First-principles data

formula & symmetry & case & functional & remark & result \\
\hline
β-Ga$_{2}$O$_{3}$ & - & lithium-silicon pair (LiGa–SiGa), charge 0, spin 1/2, on the Ga site with 4 O at a mean 1.84 Å and the Ga site with 4 O at a mean 1.84 Å, about C1 symmetry, nucleus: Si with 4 O at 1.60 to 1.67 Å, part of the defect, 4.64 Å from the atom with the most spin & HSE06 & - & net spin on the atom (in its Voronoi cell) 0.000 electrons \\
(0001) surface of β-Si$_{3}$N$_{4}$ with NH$_{2}$ and NH coverages of 6.0 and 6.0 nm⁻² & - & C atom (in a molecule with no bond to the surface; bonded to 2 H and 2 C; one of 2 alike) of intact adsorbed BuOH, adsorbate coverage of 0.67 per nm² & r2SCAN ΔSCF on r2SCAN+rVV10 geometries & not checked against measurements & core-level C 1s binding-energy shift (relative to C bonded to 2 H and 2 C in gaseous BuOH, a mean over 2 such atoms) -1.22 eV; initial-state part of the C 1s shift (relative to C bonded to 2 H and 2 C in gaseous BuOH, a mean over 2 such atoms) -0.31 eV; final-state (screening) part of the C 1s shift (relative to C bonded to 2 H and 2 C in gaseous BuOH, a mean over 2 such atoms) -0.91 eV \\
ordered Hf$_{0.5}$Zr$_{0.5}$O$_{2}$ & Pc, #7 & substitutional germanium on the hafnium site (GeHf), total spin moment of 1 μB in the -1 charge state and 0 μB in the -2 charge state & r2SCAN & one charge is never the lowest (negative U); this method missed its lab check & transition level above valence band (-1/-2) 2.91 eV; transition level below conduction band (-1/-2) 1.56 eV \\
AsIn & F-43m, #216 & under [111] uniaxial compressive stress & r2SCAN & - & transverse strain (perpendicular to the load and to [1-10], at 12% compressive strain) 3.3 %; transverse strain (perpendicular to the load and to [1-10], at 14% compressive strain) 4.0 %; transverse strain (perpendicular to the load and to [1-10], at 16% compressive strain) 4.7 %; transverse strain (perpendicular to the load and to [1-10], at 18% compressive strain) 5.4 % \\
alpha-cristobalite SiO$_{2}$ (101) surface carrying 4.9 × 10¹⁴ single silanols/cm² & - & band of the skeletal bend at C bonded to three C and Hf (mixed with the skeletal bend at CH bonded to two C and Hf; 2 modes per cell) at the reacting site after the step O-H* + Hf(MeCp)2Me(OMe) → O-Hf(MeCp)2Me* + MeOH, cell covering 1.6 square nanometres & PBEsol & such values missed their lab check in r2SCAN+rVV10; the product may have lower forms & harmonic wavenumber (intensity-weighted mean) 615 cm-1 \\
dissociation of adsorbed HI into adsorbed H and I on Mo(110) with 1.7 preadsorbed C$_{6}$H$_{6}$ per nm² & - & 1.75 nm² of surface per periodic cell & rev-vdW-DF2 & this method missed its lab check on clean surfaces' barriers; any barrier to entering the layer is left out & energy of the transition state relative to the gas-phase reactant -0.89 eV \\
amorphous indium gallium oxide with an atomic In:Ga ratio of 1:5 & - & Ga atom (bonded to 4 O; 3.94 Å from the defect) at interstitial H (charge -1; as H on metal; nearest metals In at 1.7 Å, Ga at 2.3 Å, Ga at 2.7 Å, Ga at 2.9 Å and Ga at 3.0 Å) & LAK on r2SCAN geometries & such values missed their lab check; a learned potential made the glass; usually not the lowest form at this charge; includes a lasting rearrangement of the glass & quadrupole coupling C_Q of ⁷¹Ga -14.4 MHz \\
cubic O$_{3}$Sc$_{2}$ & - & potassium at an interstitial site ($\mathrm{K_{i}}$) & DD-RSH-CAM & this charge state isn't settled & distance from the K atom to its nearest neighbour, O (charge -1) 2.33 Å \\
freestanding (101)-oriented tetragonal Hf$_{0.5}$Zr$_{0.5}$O$_{2}$ (P42/nmc) thin film with a thickness of 6 cation layers & - & indexed on a 3.6 × 3.6 × 5.2 Å cell, Hf and Zr in alternate planes, with 2 H2O taken up on each face, doped with 1 La for Hf and 1 interstitial H per 45 Å² cell, dopants in the second cation layer at the face with the higher vacuum level before doping & r2SCAN+rVV10 & not checked against measurements; sensitive to the arrangement of H; the k-mesh can miss a band edge & ionisation energy (face with the higher vacuum level before doping) 6.86 eV; ionisation energy (face with the lower vacuum level before doping) 6.90 eV; electron affinity (face with the higher vacuum level before doping) 2.43 eV; electron affinity (face with the lower vacuum level before doping) 2.47 eV; calculated band gap (counting any surface states) 4.43 eV \\
the reaction Zn(Me-amd)* → Zn* + Me-amd* on Co(0001) & - & Me-amd: N,N'-dimethylacetamidinate & RPBE//rev-vdW-DF2 & the saddle has no imaginary mode on a rigid slab & activation barrier from the adsorbed reactant 0.70 eV \\
A-La$_{2}$O$_{3}$ & - & strontium-hydrogen pair ($\mathrm{Sr_{La}}$–$\mathrm{H_{i}}$), charge 0, C1 symmetry, local vibrational mode: the 3rd highest of 3, a bend or wag of H across its bond to O & r2SCAN & may lie within the host's longitudinal optical band & share of the mode's kinetic energy (on the defect's H) 0.65; share of the mode's kinetic energy (on an O 0.97 Å from the defect's H) 0.06; share of the mode's kinetic energy (on a nearby O) 0.04; angle of the motion from the c axis (for the defect's H) 54 degrees \\
(10-10)-oriented ruthenium with 4.4 × 10¹⁴ oxygen atoms/cm² added to its bare surface & - & recoil ejection of O from the surface, outermost O atom with 3 O-Ru bonds to the surface, recoil along the outward surface normal, 0.92 nm² cell, 0 K & PBEsol on r2SCAN geometries & the same calculation in r2SCAN missed its lab check on differences between elements' cohesive energies & frozen-atom removal energy (to take neutral O far away with every atom frozen) 6.67 eV \\
wurtzite AlN & - & native aluminum interstitial ($\mathrm{Al_{i}}$), charge +3, Cs symmetry, local vibrational mode: the highest of 2, mostly of atoms other than the defect's Al & r2SCAN & may lie within the host's longitudinal optical band & harmonic wavenumber 924 cm-1; harmonic wavenumber (¹⁵N in place of ¹⁴N at a nearby N) 916 cm-1 \\
MgZn3Se4 & P-43m & Ru on Mg's site, an ordered alloy & DD-RSH-CAM & - & zero phonon line (hole capture at charge -1) 2.48 eV; relaxation energy (hole capture at charge -1) 0.21 eV; mean phonon energy (hole capture at charge -1) 26 meV; lower bound on the Huang Rhys factor (hole capture at charge -1) 7.9; classical barrier to nonradiative capture (hole capture at charge -1) 6.30 eV; emission peak if radiative (hole capture at charge -1) 2.27 eV \\
homogeneous gas-phase protolytic reaction between Si(OCH$_{3}$)(OH)$_{3}$ and H$_{2}$O producing Si(OH)$_{4}$ and CH$_{3}$OH & - & - & r2SCAN-D4//ωB97X-D3(BJ) & - & reaction enthalpy at 298 K 2.2 kJ/mol \\
Al(CH$_{3}$CH(CH$_{2}$)CH$_{3}$)2F(ad) → Al(CH$_{3}$CH(CH$_{2}$)CH$_{3}$)2(ad) + F(ad) on Ni$_{2}$Al$_{3}$(10-11) (Al-terminated) & - & - & harmonic transition-state theory on RPBE//rev-vdW-DF2 & - & log10 of the forward rate constant in s⁻¹ (200 °C) 6.7; log10 of the forward rate constant in s⁻¹ (300 °C) 7.8; log10 of the forward rate constant in s⁻¹ (400 °C) 8.6; log10 of the backward rate constant in s⁻¹ (300 °C, per site at unit coverages) 8.8; log10 of the reaction probability per collision from the gas (300 °C) -3.7 \\
4H-CSi & - & substitutional tantalum on the silicon site (TaSi), 4H polytype, charge 0, spin 1/2, on the quasi-cubic site of Si, about C1 symmetry, nucleus: Si with 4 C at 1.87 to 1.91 Å, 2.99 Å from the atom with the most spin & r2SCAN on HSE06 geometries & not fully relaxed; rough, as it's sensitive to the k-mesh; the isotropic part lacks core polarization & isotropic ²⁹Si hyperfine coupling a -33.2 MHz; axial ²⁹Si hyperfine coupling b (A∥ = a + 2b) -0.93 MHz \\
NZr & Fm-3m, #225 & [111] tensile test at a constant confining pressure of 8 GPa, other stresses relaxed, stress and strain measured from the hydrostatically compressed state & r2SCAN & past the first instability in r2SCAN & strain enthalpy (at 37.5% tensile strain) 1473.4 meV/atom; strain enthalpy (at 40% tensile strain) 1643.0 meV/atom; strain enthalpy (at 42.5% tensile strain) 1814.4 meV/atom; strain enthalpy (at 45% tensile strain) 1985.1 meV/atom; strain enthalpy (at 47.5% tensile strain) 2151.8 meV/atom \\
N vacancy plus O close to the interface between Si$_{3}$N$_{4}$ and a polar face of Al$_{0.25}$Ga$_{0.75}$N & - & amorphous Si$_{3}$N$_{4}$ on Al$_{0.25}$Ga$_{0.75}$N(000-1) (N face), interface no. 2, 1.4 Å from the interface into the Si$_{3}$N$_{4}$ & r2SCAN & one site in one model; shallow levels aren't counted & stable charge with the Fermi level at the VBM of Al0.25Ga0.75N 1 e; stable charge with the Fermi level at the CBM of Al0.25Ga0.75N -1 e \\
bare W(110) surface & - & reaction Pt(MeCp)Me3 → Pt(MeCp)Me2* + Me* (dissociative adsorption), cell cross-section 1.13 nm² parallel to the surface & r2SCAN+rVV10 & crowded by its periodic images & Pt-C distance at the transition state (a bond that the reaction breaks) 2.28 Å; lower bound on the transition state's imaginary frequency 218 cm-1 \\
AsGa & F-43m, #216 & Sb_As substitutional defect at a 90° Shockley partial with Ga core, Burgers vector 1/6⟨112⟩, line along ⟨110⟩, glide plane (111), core structure: glide set, with the double-period reconstruction, one defect per 16.0 Å of line & HSE06 on r2SCAN geometries & the same calculation in r2SCAN missed its lab check in Si & binding energy to the dislocation (positive if they attract, Fermi level 0.45 eV above the valence band) 0.52 eV; binding energy to the dislocation (positive if they attract, Fermi level 1.19 eV above the valence band) 0.41 eV \\
tetragonal rutile O$_{2}$Sn & - & substitutional osmium on the tin site (OsSn), total spin moment of 2 μB in the +2 charge state and 3 μB in the +1 charge state, with a metastable structure in the +2 charge state & DD-r2SCAN & - & transition level above valence band (+2/+1) 1.07 eV; transition level below conduction band (+2/+1) 2.92 eV \\
H–H bond cleavage (H$_{2}$* → 2 H*) on Ir(211) at a Cp precoverage of 2.2 per nm² & - & 1.82 nm² of surface per periodic cell & RPBE//rev-vdW-DF2 & it may split as it lands; the saddle is mainly another motion than the bond's breaking & activation barrier from the adsorbed reactant 0.21 eV \\
second intermediate in the aqueous cleavage of the Si-H bond of SiH(NH2)2-H (a cluster model of hydrogen-rich nitride or polysilazane) by OH⁻ & - & 3 further explicit waters, etchant at 1 mol/L, associative path; at this point: with the bond broken and a new group on the center & B3LYP-D4/C-PCM & - & Si-H distance (bond to the leaving group) 3.564 Å; Si-O distance (new bond) 1.639 Å; angle between the new bond and the bond to the leaving group 37 degrees \\
HF-covered tetragonal SrTiO$_{3}$(001), TiO$_{2}$-terminated, at 9.9 HF per nm², starting from the bare surface & - & simulation cell with a 1.21 nm² cross-section parallel to the surface & r2SCAN+rVV10 & a rebuilt layer, which a real surface needn't reach; from a provisional projection & mean ICOHP of the intact back bonds to O before the modification (surface Sr bonded to 1 F of the added atoms) -0.57 eV; mean ICOHP of the intact back bonds to O after the modification (surface Sr bonded to 1 F of the added atoms) -0.54 eV \\
near-interface Si dangling bond with three O back-bonds at SiO$_{2}$/Si-strained Si$_{0.75}$Ge$_{0.25}$(001) & - & 3.6 Å into the amorphous SiO2 from interface 2, total charge 0, reaction: Si• + H2O → Si-OH + H & HISS + transition-state theory with a kT/h prefactor & one path at one site in one model; the bonds that change differ from those named; the released atom ends up bonded, not free; not checked against measurements & log10 of the zero-point-corrected reverse rate per second (at 125 °C) -12.4; log10 of the zero-point-corrected reverse rate per second (at 400 °C) -1.8 \\
zinc-blende-type GaN alloyed with Li and Zr at cation fractions of 8.33% and 16.7%, respectively & - & zero stress, one Ga$_{36}$Zr$_{8}$Li$_{4}$N$_{48}$ special quasirandom structure (SQS) & r2SCAN+rVV10 & - & effective coordination number of Ga 3.9; mean bond length of Ga 1.951 Å; effective coordination number of Li 3.7; mean bond length of Li 2.046 Å; effective coordination number of Zr 3.9; mean bond length of Zr 2.057 Å \\
amorphous InGaZnO$_{4}$ with a low mass density of 5.24 g cm⁻³ & - & O atom (neighbours Ga at 1.83 Å (which has 4 O), Ga at 1.85 Å (4 O), Zn at 1.94 Å (4 O)), pristine, quenched model 6, 1 eV broadening, energies calibrated against the measured ZnO peak & r2SCAN with half a core hole & such values missed their lab check; a learned potential made the glass & onset of the O K-edge absorption (where the cross-section reaches 0.25 Mb) 533.08 eV; centroid of the O K-edge absorption (over 528 to 548 eV) 539.24 eV; peak energy of the O K-edge absorption (the only peak) 536.9 eV \\
transition state 2 in the aqueous-phase scission of the Si-N bond of Si(CH$_{3}$)(OH)$_{2}$-NHSiH$_{3}$, a cluster model of SiCN, by the HF$_{2}$⁻ anion accompanied by NH$_{4}$⁺ & - & 3 further explicit waters, etchant at 1 mol/L, its parts already together, associative path; at this point: H transfer & B3LYP-D4/C-PCM & - & Si-N distance (bond to the leaving group) 1.818 Å; magnitude of the imaginary frequency 837 cm-1 \\
clean (101) face of TiO$_{2}$ in the anatase structure & - & C atom (bonded to H, N and 2 C; one of 2 alike) of intact adsorbed SiH3(NiPr2), adsorbate coverage of 0.86 per nm² & r2SCAN ΔSCF on r2SCAN+rVV10 geometries & its lab check passed, but had no case like this & core-level C 1s binding energy (from the vacuum level of the adsorbate-free surface, calibrated to one measured line) 291.09 eV \\
SiH$_{3}$ on Si-terminated NiSi$_{2}$(111) with 5.2 preadsorbed CH$_{2}$CHCH$_{2}$ per nm² & - & 1.15 nm² of surface per periodic cell & rev-vdW-DF2 & the surface itself rearranges; the layer has a lower arrangement that the search missed; the search may have missed a lower arrangement of the layer & shortest bond from adsorbate Si to surface Si 2.38 Å; longest Si-H bond length within the adsorbate 1.50 Å \\
amorphous In-Ga-Zn oxide (In:Ga:Zn = 1:1:2) & - & O vacancy holding one H (charge 0; as H on metal; the missing O was bonded to 1 In and 2 Zn; nearest metals Zn at 1.7 Å, Zn at 2.0 Å, In at 2.3 Å, Zn at 3.0 Å and Zn at 3.1 Å) & HSE06 on r2SCAN geometries & not checked against measurements; a learned potential made the glass; this form is never the stable one in HSE06 & standard deviation of the whole ESR pattern from In, Ga and H hyperfine splittings 178.6 mT; standard deviation of the whole ESR pattern from In, Ga and H hyperfine splittings (without the nucleus that adds most) 49.7 mT; participation ratio of the spin (as a share of a cell of about 160 atoms) 0.045 \\